Crystal & Space group & System & Method & Remark & Result \\
\hline
melt-quenched amorphous InGaZnO$_{4}$ (quench rate 3 K/ps) & - & O atom (bonded to 2 In and 1 Ga at 1.86 to 2.17 Å), defect-free, melt-quenched sample 8 & LAK on r2SCAN geometries & such values missed their lab check; a learned potential made the glass & electric quadrupole coupling constant C_Q of the O-17 nucleus 5.08 MHz \\
free-standing (100)-cut slab of Pbca TiO$_{2}$ (brookite) containing 6 layers of metal atoms & - & indices referred to a 9.2 × 5.4 × 5.1 Å cell, in-plane lattice parameters optimized, as-cut areas used, clean surfaces & one-shot HSE06 on r2SCAN+rVV10 orbitals and geometries & this method missed its lab check; the k-mesh can miss a band edge & ionisation energy from the bulk band edge (mean of both faces) 8.80 eV \\
single hydrogen atom at an oxygen vacancy site in amorphous In-Ga-Zn oxide, cation ratio In:Ga:Zn = 5:1:3 & - & mean across sites & DD-PBE0 + transition-state theory with r2SCAN prefactors & a learned potential made the glass; not checked against measurements; in r2SCAN it would probably ionise first at some sites & log10(k/s⁻¹) for the lowest-barrier M–H → hydroxyl conversion at 100 °C, q = +1 -3.4; log10(k/s⁻¹) for the lowest-barrier M–H → hydroxyl conversion at 250 °C, q = +1 1.3; log10(k/s⁻¹) for the lowest-barrier M–H → hydroxyl conversion at 400 °C, q = +1 4.0 \\
LaRh & Cmcm & r2SCAN structure, axes a < c < b & LAK + Boltzmann transport with a constant relaxation time & the same calculation in r2SCAN missed its lab check on Hall coefficients for a constant mean free path & low-field ordinary Hall constant at 295 K for a field applied along the a direction (positive if hole-like) -4.62 ×10⁻¹⁰ m³/C; 295 K ordinary Hall coeff. (low field, B along b, − for electrons, + for holes) 8.77 ×10⁻¹⁰ m³/C; ordinary Hall resistivity per unit field ρ$_{H}$/B at 295 K for weak B along c (negative for electron-like conduction) -27.3 ×10⁻¹⁰ m³/C; directionally averaged low-field Hall coefficient R$_{0}$ at T = 295 K -7.72 ×10⁻¹⁰ m³/C \\
the reaction H2* → 2 H* on Mo(110) precovered with 6.2 Br per nm² & - & 1.12 nm² cell & harmonic transition-state theory on RPBE//rev-vdW-DF2 & - & log10 k$_{f}$(200 °C) in s⁻¹ 12.7; log10 k$_{f}$(300 °C) in s⁻¹ 12.7; log10 k$_{f}$(400 °C) in s⁻¹ 12.7; log₁₀(k_−1/s⁻¹), reverse step, per site with θ = 1 for each reacting adsorbate, T = 300 °C 5.8; log₁₀ of the reaction probability per gas-surface collision at 300 °C, without blocking by the layer -1.5 \\
entrance-channel complex of the gas-phase TiBr$_{4}$ + SiCl$_{3}$ → TiBr$_{3}$ + SiBrCl$_{3}$ abstraction & - & doublet state & ωB97X-D3(BJ) & - & Ti–Br separation for the bond that undergoes scission in the reaction 2.32 Å; MBO of the Ti–Br bond that breaks in the reaction 1.18; Si–Br distance (bond formed in the reaction) 3.15 Å; Mayer bond order (MBO) of the Si–Br bond created during the reaction 0.09 \\
neutral K atom interacting with a neutral Mn atom in vacuum & - & most stable electronic state found & scalar-relativistic r2SCAN & - & E(HOMO) at a distance of 1.1 Å -4.13 eV; E(HOMO) at a distance of 1.2 Å -4.30 eV; E(HOMO) at a distance of 1.3 Å -3.82 eV; E(HOMO) at a distance of 1.4 Å -3.49 eV; E(HOMO) at a distance of 1.5 Å -2.97 eV; E(HOMO) at a distance of 1.6 Å -3.12 eV \\
splitting of a free, rearranged TiOI2⁺ ion into neutral TiI2 and a singly charged oxygen cation & - & - & ωB97M-V//ωB97X-D3(BJ) & not checked against measurements; unsure, as CCSD(T) disagrees & 0 K dissociation energy 10.57 eV \\
α-cristobalite SiO$_{2}$(101) with 4.9 Q³ silanols/nm² & - & O atom (in H3O3Si; bonded to O and Si) of the adsorbed product of the step O-SiH3* + O3 → O-SiH2(OOOH)* (earlier: SiH3(NiPr2) binds at O-H and loses NiPr2 as HNiPr2), surface coverage 0.61 nm⁻² & HSE06 ΔSCF on r2SCAN+rVV10 geometries & not checked against measurements; the product may have lower forms & BE(O 1s) − BE(O 1s, O bonded to O in O$_{3}$ gas) -2.82 eV \\
F replacing O in amorphous ZrO$_{2}$ between platinum (111) electrodes & - & interface #1, 2.4 Å from the electrode's outermost atomic layer, first shell of 1 Pt and 3 Zr, 9.9×10¹³/cm² & LAK & one site in one model; includes a wider rearrangement of the stack; another form of the defect shifts it differently; run without spin; only its sign was checked against measurements & electron injection barrier shift (positive = EWF increase) -0.03 eV \\
Pt(111) (clean surface) & - & HfCl4 adsorbed, supercell area 1.07 nm², p$_{gas}$ = 10 Pa & transition-state theory on rev-vdW-DF2//r2SCAN+rVV10 & this method missed its lab check on desorption; its electronic state is in doubt & common logarithm of the fraction of sites occupied by the intact molecule at equilibrium at 250 °C, disregarding reactions -0.2 \\
O vacancy with 2 added H atoms near the amorphous HfO$_{2}$/amorphous InGaZn$_{4}$O$_{7}$ interface & - & a-InGaZn$_{4}$O$_{7}$ side of interface 1, d = 1.8 Å & r²SCAN & one site in one model; a lower structure may be missing; the passivant doesn't stay bonded at the defect; not checked against measurements & BE (positive if bound) vs. 2 separate interstitial H 5.8 Å into a-InGaZn$_{4}$O$_{7}$, E$_{F}$ set at the a-InGaZn$_{4}$O$_{7}$ VBM 0.79 eV; binding energy (positive if bound) relative to 2 separate atoms of interstitial H 5.8 Å into the amorphous InGaZn$_{4}$O$_{7}$, Fermi level at the CBM of amorphous InGaZn$_{4}$O$_{7}$ 0.79 eV \\
layered hexagonal (held flat) GaN with Sc on 50% of the cation sites, with the dopants filling adjacent basal planes in turn & - & stress-free, Ga24Sc24N48 cell & LDA & - & a-axis length 3.545 Å; c-axis lattice constant 4.310 Å \\
rearranged form of bare monoclinic HfO2(001), after replacing 8.5 O per nm² by 2 F each & - & removal of one surface atom as HfF4(g), 1.05 nm² cell & rev-vdW-DF2//r2SCAN+rVV10 & not checked against measurements; a rebuilt layer, which a real surface needn't reach; an upper bound & removal energy of the most easily removed site found, with surface species providing any ligands 2.74 eV \\
W(110) (clean surface) & - & reaction Ta(NMe2)5 → Ta(NMe2)4* + NMe2* (Ta(NMe2)5 = pentakis(dimethylamido)tantalum) at a full inhibitor layer of (dimethylamino)trimethylsilane (bound by SiMe3(NMe2) → SiC5H14N* + ½ H2; 2.0 per nm²), supercell area 1.48 nm², p$_{gas}$ = 10 Pa & transition-state theory on optB88-vdW//r2SCAN+rVV10 & not checked against measurements; a product has no bond to the surface, and might desorb; the inhibitors move aside, over an unknown barrier; with estimated vibrations & log10(k$_{rev}$/s⁻¹) at 250 °C -3.5 \\
an isolated pair of neutral He and Rh atoms & - & lowest electronic state found, classical scattering by the repulsive part of the potential, by centre-of-mass energy & scalar-relativistic Hartree-Fock & not checked against measurements & transport cross-section σ$_{tr}$ at E = 100 eV 1.53 Å²; transport cross-section σ$_{tr}$ at E = 300 eV 0.793 Å²; transport cross-section σ$_{tr}$ at E = 1000 eV 0.334 Å²; transport cross-section σ$_{tr}$ at E = 3000 eV 0.119 Å² \\